Simulation summary

Ta at the Al position (Ta_Al) in wurtzite aluminium nitride (P6₃mc) (net spin 2 μB at charge 0 and 3 μB at charge -1) was studied in DFT-r2SCAN (remark: such values missed their lab check), where its lattice relaxation energy in charge state 0, starting from the relaxed structure of charge state -1 equals 1.15 eV, its Huang–Rhys S of the final charge state 0 after a vertical transition at the geometry of charge state -1 equals 45, its 1D effective phonon energy ħΩ, charge 0, 0/-1 CCD equals 22 meV, its lattice relaxation energy in charge state -1, starting from the relaxed structure of charge state 0 equals 0.85 eV, its Huang–Rhys S of the final charge state -1 after a vertical transition at the geometry of charge state 0 equals 35 and its 1D effective phonon energy ħΩ, charge -1, 0/-1 CCD equals 19 meV.
Within HISS, the complex formed by an O self-interstitial and W at the In position (Oᵢ–W_In) in indium gallium zinc oxide (P2/m) (with its cations ordered, on the In site with 6 O neighbours at a mean 2.19 Å, net spin 1 μB at charge +2 and 0 μB at charge +1, in a metastable form at charge +1) (remark: one charge is never the lowest (negative U); such values missed their lab check) is found to have a lattice relaxation energy in charge state +2, starting from the relaxed structure of charge state +1 of 1.56 eV, a Huang–Rhys S of the final charge state +2 after a vertical transition at the geometry of charge state +1 of 69, a 1D effective phonon energy ħΩ, charge +2, +2/+1 CCD of 20 meV, a lattice relaxation energy in charge state +1, starting from the relaxed structure of charge state +2 of 1.55 eV, a Huang–Rhys S of the final charge state +1 after a vertical transition at the geometry of charge state +2 of 59 and a 1D effective phonon energy ħΩ, charge +1, +2/+1 CCD of 24 meV.
The complex formed by a N self-interstitial and As at the N position (Nᵢ–As_N) in alpha-gallium(III) nitride (net spin 0 μB at charge +1 and 1 μB at charge 0, in a metastable form at charge +1) was studied in DFT-HSE06 (remark: the pair isn't bound at some charges; such values missed their lab check), where its lattice relaxation energy in charge state +1, starting from the relaxed structure of charge state 0 equals 0.46 eV, its Huang–Rhys S of the final charge state +1 after a vertical transition at the geometry of charge state 0 equals 8.9, its 1D effective phonon energy ħΩ, charge +1, +1/0 CCD equals 43 meV, its lattice relaxation energy in charge state 0, starting from the relaxed structure of charge state +1 equals 0.49 eV, its Huang–Rhys S of the final charge state 0 after a vertical transition at the geometry of charge state +1 equals 9.2 and its 1D effective phonon energy ħΩ, charge 0, +1/0 CCD equals 45 meV.
The complex formed by vanadium at the Si position and Sc at the Si position in 4H-carborundum (on the quasi-cubic site of Si and the quasi-cubic site of Si, net spin 1 μB at charge +1 and 0 μB at charge 0, in a metastable form at charge 0) was studied in DFT-r2SCAN (remark: one charge would lose its carrier to a band; from an extrapolated curve; such values missed their lab check), where its lattice relaxation energy in charge state +1, starting from the relaxed structure of charge state 0 equals 0.17 eV and its Huang–Rhys S of the final charge state +1 after a vertical transition at the geometry of charge state 0 equals 3.1.
The complex formed by a Si self-interstitial and a substitutional Ge impurity (Siᵢ–Ge_Si) in c-elemental silicon (net spin 1 μB at charge +1 and 0 μB at charge 0, in a metastable form at charge +1) was studied in DFT-HSE06 (remark: it has rearranged away from the named sites; one charge is never the lowest (negative U); such values missed their lab check), where its lattice relaxation energy in charge state +1, starting from the relaxed structure of charge state 0 equals 0.24 eV, its Huang–Rhys S of the final charge state +1 after a vertical transition at the geometry of charge state 0 equals 23, its 1D effective phonon energy ħΩ, charge +1, +1/0 CCD equals 10 meV, its lattice relaxation energy in charge state 0, starting from the relaxed structure of charge state +1 equals 0.34 eV, its Huang–Rhys S of the final charge state 0 after a vertical transition at the geometry of charge state +1 equals 23 and its 1D effective phonon energy ħΩ, charge 0, +1/0 CCD equals 15 meV.
The complex formed by Hf at the Si position and F at the O position (Hf_Si–F_O) in low quartz (silicon dioxide) (net spin 0 μB at charge +1 and 1 μB at charge 0, in a metastable form at charge +1) was studied in DFT-HSE06 (remark: it has rearranged away from the named sites; one charge is never the lowest (negative U); from an extrapolated curve; such values missed their lab check), where its lattice relaxation energy in charge state 0, starting from the relaxed structure of charge state +1 equals 3.56 eV.
Mn at the Hf position (Mn_Hf) in zircon-type hafnium orthosilicate (net spin 3 μB at charge 0 and 4 μB at charge -1) was studied in DFT-r2SCAN (remark: from an extrapolated curve; such values missed their lab check), where its lattice relaxation energy in charge state 0, starting from the relaxed structure of charge state -1 equals 1.14 eV and its Huang–Rhys S of the final charge state 0 after a vertical transition at the geometry of charge state -1 equals 23.
Within DD-r2SCAN, interstitial Fe in alpha-Al2O3 (R-3c) (net spin 1 μB at charge +3 and 0 μB at charge +2) (remark: a lower electronic state was found; the spin is unsure; such values missed their lab check) is found to have a lattice relaxation energy in charge state +3, starting from the relaxed structure of charge state +2 of 1.22 eV, a Huang–Rhys S of the final charge state +3 after a vertical transition at the geometry of charge state +2 of 14, a 1D effective phonon energy ħΩ, charge +3, +3/+2 CCD of 78 meV, a lattice relaxation energy in charge state +2, starting from the relaxed structure of charge state +3 of 1.24 eV, a Huang–Rhys S of the final charge state +2 after a vertical transition at the geometry of charge state +3 of 14 and a 1D effective phonon energy ħΩ, charge +2, +3/+2 CCD of 79 meV.
Within DFT-HSE06, C at the O position (C_O) in hexagonal lanthanum(III) oxide (P-3m1) (net spin 1 μB at charge +5 and 0 μB at charge +4, in a metastable form at charge +4) (remark: one charge is never the lowest (negative U); an unsure charge correction; such values missed their lab check) is found to have a lattice relaxation energy in charge state +5, starting from the relaxed structure of charge state +4 of 1.66 eV, a Huang–Rhys S of the final charge state +5 after a vertical transition at the geometry of charge state +4 of 42, a 1D effective phonon energy ħΩ, charge +5, +5/+4 CCD of 37 meV, a lattice relaxation energy in charge state +4, starting from the relaxed structure of charge state +5 of 1.46 eV, a Huang–Rhys S of the final charge state +4 after a vertical transition at the geometry of charge state +5 of 35 and a 1D effective phonon energy ħΩ, charge +4, +5/+4 CCD of 39 meV.
Within DD-r2SCAN, the complex formed by an interstitial H atom and Sc at the Hf position (Hᵢ–Sc_Hf) in ordered Hf₀.₅Zr₀.₅O₂ (Pc) (net spin 0 μB at charge 0 and 1 μB at charge -1) (remark: one charge is never the lowest (negative U); such values missed their lab check) is found to have a lattice relaxation energy in charge state 0, starting from the relaxed structure of charge state -1 of 1.22 eV, a Huang–Rhys S of the final charge state 0 after a vertical transition at the geometry of charge state -1 of 23, a 1D effective phonon energy ħΩ, charge 0, 0/-1 CCD of 48 meV and a 1D effective phonon energy ħΩ, charge -1, 0/-1 CCD of 45 meV.
The complex formed by an interstitial H atom and Zn at the Ga position (Hᵢ–Zn_Ga) in monoclinic gallia (on the Ga site with 4 O neighbours at a mean 1.84 Å, net spin 1 μB at charge +1 and 0 μB at charge 0) was studied in DFT-HSE06 (remark: from an extrapolated curve; such values missed their lab check), where its lattice relaxation energy in charge state +1, starting from the relaxed structure of charge state 0 equals 0.99 eV and its Huang–Rhys S of the final charge state +1 after a vertical transition at the geometry of charge state 0 equals 25.
Hf at the Y position (Hf_Y) in bixbyite yttrium(III) oxide (on the Y site with 6 O neighbours at a mean 2.28 Å, net spin 1 μB at charge 0 and 0 μB at charge -1, in a metastable form at charge -1) was studied in DFT-r2SCAN (remark: a lower electronic state was found; one charge would lose its carrier to a band; such values missed their lab check), where its lattice relaxation energy in charge state 0, starting from the relaxed structure of charge state -1 equals 0.77 eV, its Huang–Rhys S of the final charge state 0 after a vertical transition at the geometry of charge state -1 equals 19, its 1D effective phonon energy ħΩ, charge 0, 0/-1 CCD equals 33 meV, its lattice relaxation energy in charge state -1, starting from the relaxed structure of charge state 0 equals 0.52 eV, its Huang–Rhys S of the final charge state -1 after a vertical transition at the geometry of charge state 0 equals 12 and its 1D effective phonon energy ħΩ, charge -1, 0/-1 CCD equals 28 meV.
An interstitial N atom (Nᵢ) in carbon (Fd-3m) (net spin 0 μB at charge +1 and 1 μB at charge 0) was studied in DFT-HSE06 (remark: such values missed their lab check), where its lattice relaxation energy in charge state +1, starting from the relaxed structure of charge state 0 equals 0.11 eV, its Huang–Rhys S of the final charge state +1 after a vertical transition at the geometry of charge state 0 equals 1.5, its 1D effective phonon energy ħΩ, charge +1, +1/0 CCD equals 73 meV, its lattice relaxation energy in charge state 0, starting from the relaxed structure of charge state +1 equals 0.17 eV, its Huang–Rhys S of the final charge state 0 after a vertical transition at the geometry of charge state +1 equals 2.0 and its 1D effective phonon energy ħΩ, charge 0, +1/0 CCD equals 86 meV.
Within DFT-r2SCAN, Sb at the Ga position (Sb_Ga) in cubic gallium(III) phosphide (net spin 0 μB at charge 0 and 1 μB at charge -1) (remark: one charge would lose its carrier to a band; such values missed their lab check) is found to have a lattice relaxation energy in charge state 0, starting from the relaxed structure of charge state -1 of 0.28 eV, a Huang–Rhys S of the final charge state 0 after a vertical transition at the geometry of charge state -1 of 19, a 1D effective phonon energy ħΩ, charge 0, 0/-1 CCD of 14 meV, a 1D effective phonon energy ħΩ, charge -1, 0/-1 CCD of 9 meV and a PL band width W(0 K) for hole capture by the -1 state of 0.11 eV.
Within HISS, Zn at the Ti position (Zn_Ti) in tetragonal strontium titanium oxide (net spin 0 μB at charge 0 and 1 μB at charge -1) (remark: one charge is never the lowest (negative U); depends on the cell's size; may include a distortion of the host itself; from an extrapolated curve; such values missed their lab check) is found to have a lattice relaxation energy in charge state 0, starting from the relaxed structure of charge state -1 of 4.26 eV and a lattice relaxation energy in charge state -1, starting from the relaxed structure of charge state 0 of 4.60 eV.
Within DFT-HSE06, the complex formed by a vacant O site and Ga at the Zn position (Va_O–Ga_Zn) in wurtzite zinc(II) oxide (net spin 0 μB at charge +3 and 1 μB at charge +2, in a metastable form at charge +3) (remark: one charge is never the lowest (negative U); the pair isn't bound at some charges; from an extrapolated curve; such values missed their lab check) is found to have a lattice relaxation energy in charge state +2, starting from the relaxed structure of charge state +3 of 1.14 eV and a Huang–Rhys S of the final charge state +2 after a vertical transition at the geometry of charge state +3 of 51.
As on Ge's site in rutile GeO2 (P42/mnm) (net spin 1 μB at charge 0 and 0 μB at charge -1) was studied in DFT-HSE06 (remark: one charge is never the lowest (negative U); such values missed their lab check), where its lattice relaxation energy in charge state 0, starting from the relaxed structure of charge state -1 equals 1.16 eV, its Huang–Rhys S of the final charge state 0 after a vertical transition at the geometry of charge state -1 equals 18, its 1D effective phonon energy ħΩ, charge 0, 0/-1 CCD equals 60 meV, its 1D effective phonon energy ħΩ, charge -1, 0/-1 CCD equals 64 meV and its PL band width W(0 K) for hole capture by the -1 state equals 0.67 eV.
An interstitial H atom (Hᵢ) in dicopper oxide (Pn-3m) (net spin 0 μB at charge +1 and 1 μB at charge 0, in a metastable form at charge 0) was studied in DD-r2SCAN (remark: such values missed their lab check), where its lattice relaxation energy in charge state +1, starting from the relaxed structure of charge state 0 equals 0.62 eV.
Within HISS, N at the O position (N_O) in ferroelectric orthorhombic hafnium dioxide (on the O site with 4 Hf neighbours at a mean 2.18 Å, net spin 1 μB at charge 0 and 0 μB at charge -1, in a metastable form at charge 0) (remark: such values missed their lab check) is found to have a lattice relaxation energy in charge state 0, starting from the relaxed structure of charge state -1 of 1.30 eV, a Huang–Rhys S of the final charge state 0 after a vertical transition at the geometry of charge state -1 of 40, a 1D effective phonon energy ħΩ, charge 0, 0/-1 CCD of 28 meV, a lattice relaxation energy in charge state -1, starting from the relaxed structure of charge state 0 of 1.40 eV, a Huang–Rhys S of the final charge state -1 after a vertical transition at the geometry of charge state 0 of 41 and a 1D effective phonon energy ħΩ, charge -1, 0/-1 CCD of 30 meV.
Within DFT-HSE06, Ti at the Ga position (Ti_Ga) in ordered Ga₀.₈₇₅Al₀.₁₂₅As (F-43m) (an ordered alloy, on the 24g site with 4 As neighbours at a mean 2.46 Å) (remark: unreliable, as a larger cell changes the relaxation energy greatly; this method missed its lab check on levels) is found to have a lattice relaxation energy for electron capture by the +1 charge state of 0.14 eV and an average phonon energy for electron capture in charge state +1 of 28 meV.
As at the Zr position (As_Zr) in monoclinic zirconium oxide (P2₁/c) (net spin 1 μB at charge 0 and 0 μB at charge -1) was studied in HISS (remark: one charge is never the lowest (negative U); such values missed their lab check), where its lattice relaxation energy in charge state 0, starting from the relaxed structure of charge state -1 equals 1.11 eV, its Huang–Rhys S of the final charge state 0 after a vertical transition at the geometry of charge state -1 equals 26, its 1D effective phonon energy ħΩ, charge 0, 0/-1 CCD equals 36 meV, its lattice relaxation energy in charge state -1, starting from the relaxed structure of charge state 0 equals 1.56 eV, its Huang–Rhys S of the final charge state -1 after a vertical transition at the geometry of charge state 0 equals 38 and its 1D effective phonon energy ħΩ, charge -1, 0/-1 CCD equals 37 meV.
Within DFT-r2SCAN, the complex formed by a vacant N site and P at the Si position (Va_N–P_Si) in beta-trisilicon tetranitride (P6₃/m) (on the N site with 3 Si neighbours at a mean 1.74 Å, net spin 1 μB at charge -1 and 0 μB at charge -2) (remark: one charge is never the lowest (negative U); such values missed their lab check) is found to have a lattice relaxation energy in charge state -1, starting from the relaxed structure of charge state -2 of 1.36 eV, a Huang–Rhys S of the final charge state -1 after a vertical transition at the geometry of charge state -2 of 24, a 1D effective phonon energy ħΩ, charge -1, -1/-2 CCD of 52 meV, a lattice relaxation energy in charge state -2, starting from the relaxed structure of charge state -1 of 1.28 eV, a Huang–Rhys S of the final charge state -2 after a vertical transition at the geometry of charge state -1 of 26 and a 1D effective phonon energy ħΩ, charge -2, -1/-2 CCD of 44 meV.
Tc on In's site in zinc-blende InP (F-43m) (net spin 2 μB at charge +2 and 1 μB at charge +1) was studied in DFT-HSE06 (remark: such values missed their lab check), where its lattice relaxation energy in charge state +2, starting from the relaxed structure of charge state +1 equals 0.11 eV, its Huang–Rhys S of the final charge state +2 after a vertical transition at the geometry of charge state +1 equals 5.2, its 1D effective phonon energy ħΩ, charge +2, +2/+1 CCD equals 18 meV, its lattice relaxation energy in charge state +1, starting from the relaxed structure of charge state +2 equals 0.11 eV, its Huang–Rhys S of the final charge state +1 after a vertical transition at the geometry of charge state +2 equals 5.1 and its 1D effective phonon energy ħΩ, charge +1, +2/+1 CCD equals 19 meV.
Sn on In's site next to a vacancy of O in bixbyite In2O3 (Ia-3) (on the In site with 6 O neighbours at a mean 2.19 Å, net spin 0 μB at charge +3 and 1 μB at charge +2) was studied in DFT-r2SCAN (remark: one charge is never the lowest (negative U); the pair isn't bound at some charges; from an extrapolated curve; such values missed their lab check), where its lattice relaxation energy in charge state +2, starting from the relaxed structure of charge state +3 equals 0.35 eV and its Huang–Rhys S of the final charge state +2 after a vertical transition at the geometry of charge state +3 equals 11.
Within DFT-HSE06, Cr on Si's site in Si2N2O (Cmc21) (net spin 3 μB at charge -3 and 4 μB at charge -4) (remark: one charge is never the lowest (negative U); the same atoms are lower as another defect; the spin is unsure; an unsure charge correction; such values missed their lab check) is found to have a lattice relaxation energy in charge state -3, starting from the relaxed structure of charge state -4 of 0.82 eV, a Huang–Rhys S of the final charge state -3 after a vertical transition at the geometry of charge state -4 of 15, a 1D effective phonon energy ħΩ, charge -3, -3/-4 CCD of 43 meV, a lattice relaxation energy in charge state -4, starting from the relaxed structure of charge state -3 of 0.80 eV, a Huang–Rhys S of the final charge state -4 after a vertical transition at the geometry of charge state -3 of 15 and a 1D effective phonon energy ħΩ, charge -4, -3/-4 CCD of 42 meV.
Antisite Ga on the As sublattice (Ga_As) in ZB gallium(III) arsenide (net spin 3 μB at charge +1 and 2 μB at charge 0) was studied in HISS (remark: the spin is unsure; such values missed their lab check), where its lattice relaxation energy in charge state +1, starting from the relaxed structure of charge state 0 equals 0.26 eV, its Huang–Rhys S of the final charge state +1 after a vertical transition at the geometry of charge state 0 equals 15, its 1D effective phonon energy ħΩ, charge +1, +1/0 CCD equals 17 meV, its lattice relaxation energy in charge state 0, starting from the relaxed structure of charge state +1 equals 0.32 eV, its Huang–Rhys S of the final charge state 0 after a vertical transition at the geometry of charge state +1 equals 15 and its 1D effective phonon energy ħΩ, charge 0, +1/0 CCD equals 21 meV.
Hg at the Sn position (Hg_Sn) in rutile stannic oxide (net spin 2 μB at charge 0 and 1 μB at charge -1) was studied in DD-r2SCAN (remark: such values missed their lab check), where its lattice relaxation energy in charge state 0, starting from the relaxed structure of charge state -1 equals 0.78 eV, its Huang–Rhys S of the final charge state 0 after a vertical transition at the geometry of charge state -1 equals 15, its 1D effective phonon energy ħΩ, charge 0, 0/-1 CCD equals 42 meV, its lattice relaxation energy in charge state -1, starting from the relaxed structure of charge state 0 equals 0.83 eV, its Huang–Rhys S of the final charge state -1 after a vertical transition at the geometry of charge state 0 equals 17 and its 1D effective phonon energy ħΩ, charge -1, 0/-1 CCD equals 42 meV.
Within HISS, Cr at the B position (Cr_B) in boron nitride (F-43m) (net spin 3 μB at charge 0 and 4 μB at charge -1) (remark: such values missed their lab check) is found to have a lattice relaxation energy in charge state 0, starting from the relaxed structure of charge state -1 of 0.62 eV, a Huang–Rhys S of the final charge state 0 after a vertical transition at the geometry of charge state -1 of 8.2, a 1D effective phonon energy ħΩ, charge 0, 0/-1 CCD of 65 meV, a lattice relaxation energy in charge state -1, starting from the relaxed structure of charge state 0 of 0.61 eV, a Huang–Rhys S of the final charge state -1 after a vertical transition at the geometry of charge state 0 of 8.0 and a 1D effective phonon energy ħΩ, charge -1, 0/-1 CCD of 65 meV.
An interstitial H atom (Hᵢ) in rhombohedral lanthanum aluminum oxide (net spin 1 μB at charge 0 and 0 μB at charge -1) was studied in DFT-HSE06 (remark: one charge is never the lowest (negative U); such values missed their lab check), where its lattice relaxation energy in charge state 0, starting from the relaxed structure of charge state -1 equals 1.36 eV and its lattice relaxation energy in charge state -1, starting from the relaxed structure of charge state 0 equals 2.05 eV.